{"formula": "surface reaction SiCl3CH3(a) → CH3(a) + SiCl3(a) over Si-terminated IrSi(011) (axes b < a < c)", "xc": "rev-vdW-DF2", "remark": "not checked against measurements", "ΔE of reaction with adsorbates at infinite separation [eV]": -1.32}
{"formula": "(111) surface of silicon with one Cl atop every top-layer Si atom", "case": "etch step (*Si)2SiCl2 + H(g) → (*Si)SiHCl2 + *Si• (H• breaking the Si-Si back bond; once the site has reacted with 1 Cl2), in-plane supercell area: 1.15 nm2", "xc": "rev-vdW-DF2//r²SCAN+rVV10", "remark": "not checked against measurements; an adsorbed atom starts beneath the surface; includes the strain of a crowded layer; other bonds change too", "reaction energy referenced to the separated reactants [eV]": -2.35}
{"formula": "the reaction SiH2OH* → SiHOH* + H* on W(110)", "xc": "optB88-vdW//rev-vdW-DF2", "remark": "not checked against measurements", "ΔE of reaction with adsorbates at infinite separation [eV]": -0.38}
{"formula": "Si30C10O55H30 model of organosilicate glass (SiCOH) with a methyl-to-silicon ratio of 1:3", "case": "reaction Si-CH3 + H2O → Si-OH + CH4 of one molecule with one Si-CH3 bond, lowest located in a site search for this bond type", "xc": "r²SCAN+rVV10", "remark": "this method missed its lab check on reaction energies; the glass is a bond-switching model", "E(reacted glass) + E(gas-phase by-product) − E(pristine glass) − E(gas-phase reactant) [eV]": -1.43}
{"formula": "the reaction N2* → 2 N* on Co(0001)", "xc": "rev-vdW-DF2", "remark": "not checked against measurements", "ΔE of reaction with adsorbates at infinite separation [eV]": -0.59}
{"formula": "CFC(O)CCO* dissociation into CFCO* and CCO* on Cu(111)", "xc": "RPBE//rev-vdW-DF2", "remark": "not checked against measurements", "ΔE of reaction with adsorbates at infinite separation [eV]": 0.16}
{"formula": "a-Si3N4 slab terminated by NH2 (4.3 nm⁻²) and NH (4.3 nm⁻²)", "case": "reaction [C5HF6O2]* + HfCp(NMe2)3 → NMe2* + [C5HF6O2]Hf(C5H5)(NMe2)2 (HfCp(NMe2)3 = (cyclopentadienyl)tris(dimethylamido)hafnium) at a full inhibitor layer of hexafluoroacetylacetone (enol) (bound by Hhfac + NH2* → C5HO2F6* + NH3; 1.7 per nm²), 1.16 nm² periodic slab model", "xc": "r²SCAN+rVV10", "remark": "not checked against measurements; its edge-sharing tetrahedra may be unusually reactive; one patch of a glass that a learned potential made; the slab has a lower form", "adsorbed-product state energy with respect to the isolated reactants [eV]": -0.95, "overall energy change of reaction from isolated reactants to isolated products [eV]": -0.73}
{"formula": "surface reaction TaCl5(ads) + AlH3(ads) → AlH3Cl(ads) + TaCl4(ads) on Al-terminated Al3Ta(110)", "xc": "rev-vdW-DF2", "remark": "this method puts whole depositions too far uphill; the program warned about an electronic state", "ΔE of reaction with adsorbates at infinite separation [eV]": -0.92}